{"compound": "non-crystalline In–Ga–Zn oxide with [In]:[Ga]:[Zn] = 5:1:3", "system": "In atom (neighbours O at 2.09, 2.22, 2.24, 2.30 and 2.45 Å; H at 1.79 Å; nearest metal In at 3.11 Å; 1.79 Å from the defect) at an O vacancy holding two H (charge 0; as two H on metals; the missing O was bonded to 3 In and 1 Zn; nearest metals In at 2.0 Å, In at 2.5 Å, Zn at 2.5 Å, In at 2.7 Å and In at 2.8 Å)", "method": "LAK ΔSCF on r2SCAN geometries", "remark": "not checked against measurements; a learned potential made the glass; includes a lasting rearrangement of the glass", "In 3d chemical shift in binding energy, referenced to the average of all In sites in the defect-free film [eV]": 0.09}
{"compound": "underdense amorphous InGaZnO4 of density 5.24 g/cm³", "system": "In atom (with a share of the trapped electrons; neighbours O at 2.07, 2.13 and 2.21 Å; nearest metal In at 2.84 Å; 1.78 Å from the defect) at an O vacancy holding one H (charge -1; as H on metal; the missing O was bonded to 2 In and 1 Zn; nearest metals In at 1.6 Å, In at 1.8 Å, Zn at 2.2 Å, Zn at 2.6 Å and In at 3.4 Å)", "method": "HSE06 ΔSCF on r2SCAN geometries", "remark": "not checked against measurements; a learned potential made the glass; metals trap two of the electrons, and in HSE06 such forms are almost never as stable as charge +1; without the cell's charged background, about 0.2 eV higher per unit of positive charge", "In 3d chemical shift in binding energy, referenced to the average of all In sites in the defect-free film [eV]": -0.17}
{"compound": "amorphous In-Zn mixed oxide with a molar In-to-Zn ratio of 2:1", "system": "In atom (neighbours O at 2.09, 2.13, 2.20, 2.30 and 2.48 Å; H at 1.84 Å; nearest metal In at 3.18 Å; 1.84 Å from the defect) at an O vacancy holding one H (charge +1; as H on metal; the missing O was bonded to 4 In; nearest metals In at 2.1 Å, In at 2.2 Å, In at 2.6 Å, In at 3.0 Å and In at 3.5 Å)", "method": "r2SCAN ΔSCF", "remark": "not checked against measurements; a learned potential made the glass; without the cell's charged background, about 0.2 eV higher per unit of positive charge", "In 3d chemical shift in binding energy, referenced to the average of all In sites in the defect-free film [eV]": 0.04}
{"compound": "non-crystalline In–Ga–Zn oxide with [In]:[Ga]:[Zn] = 4:2:3", "system": "In atom (with a share of the trapped electrons; neighbours O at 2.09, 2.21, 2.23, 2.35 and 2.44 Å; nearest metal In at 2.84 Å; 2.16 Å from the defect) at an O vacancy (charge 0; the missing O was bonded to 2 In and 2 Zn; nearest metals In at 1.7 Å, In at 2.2 Å, Zn at 2.2 Å, Zn at 2.6 Å and In at 3.4 Å)", "method": "LAK ΔSCF on r2SCAN geometries", "remark": "not checked against measurements; a learned potential made the glass", "In 3d chemical shift in binding energy, referenced to the average of all In sites in the defect-free film [eV]": -0.22}
{"compound": "non-crystalline In–Ga–Zn oxide with [In]:[Ga]:[Zn] = 3:1:2", "system": "In atom (with a share of the trapped electrons; neighbours O at 2.15, 2.27, 2.36 and 2.39 Å; nearest metal Zn at 2.91 Å; 2.65 Å from the defect) at interstitial H (charge -1; as a hydroxyl; nearest metals Zn at 2.3 Å, Zn at 2.5 Å, In at 2.6 Å, In at 2.6 Å and In at 2.9 Å)", "method": "HSE06 ΔSCF on r2SCAN geometries", "remark": "not checked against measurements; a learned potential made the glass; it may ionize in a larger cell; metals trap two of the electrons, and in HSE06 such forms are almost never as stable as charge +1; without the cell's charged background, about 0.2 eV higher per unit of positive charge", "In 3d chemical shift in binding energy, referenced to the average of all In sites in the defect-free film [eV]": -0.40}
{"compound": "non-crystalline In–Ga–Zn oxide with [In]:[Ga]:[Zn] = 4:1:1", "system": "In atom (neighbours O at 2.11, 2.13, 2.15, 2.22 and 2.27 Å; H at 1.82 Å; nearest metal Zn at 3.17 Å; 1.82 Å from the defect) at interstitial H (charge -1; as H on metal; nearest metals In at 1.8 Å, In at 2.1 Å, Zn at 2.2 Å, Zn at 2.8 Å and Ga at 3.0 Å)", "method": "HSE06 ΔSCF on r2SCAN geometries", "remark": "not checked against measurements; a learned potential made the glass; the structure isn't a minimum in HSE06; usually not the lowest form at this charge; without the cell's charged background, about 0.2 eV higher per unit of positive charge", "In 3d chemical shift in binding energy, referenced to the average of all In sites in the defect-free film [eV]": -0.45}
{"compound": "bixbyite indium oxide", "system": "gallium on the indium site adjacent to an oxygen vacancy, charge +2, on the In site with 6 O at 2.13 to 2.23 Å, atom: In with 5 O at 2.10 to 2.16 Å, 2.4 Å from the defect", "method": "HSE06 ΔSCF on r2SCAN geometries", "remark": "such values missed their lab check, which had only other elements", "In 3d binding energy shift with respect to the corresponding site in the pristine bulk [eV]": 1.17, "ΔE_B(In 3d) relative to the perfect-crystal In site average [eV]": 1.12}